First-principles data

crystal, space group, method, result
LiNiSn, Pnma, r2SCAN meta-GGA, bulk modulus 56 GPa
Ga₂LiO₁₃Ta₃Zr, "P2₁, monoclinic", r2SCAN meta-GGA, hole self-trapping energy 1.05 eV; depth of the self-trapped hole's level 2.39 eV
Cs₂CuSbSe₄, "Fddd, orthorhombic", r2SCAN+rVV10, density 4.79 g/cm³; energy above competing phases 56 meV/atom; cohesive energy 3.17 eV/atom
Cd₂O₈Zr₃, "C2/m, monoclinic", HSE06 hybrid DFT, theoretical least direct gap 4.96 eV